First-principles data

phosphorene/antimonene bilayer / HSE06 with r²SCAN's spin-orbit shift / calculated band gap of antimonene 1.466 eV / calculated band gap of phosphorene 1.554 eV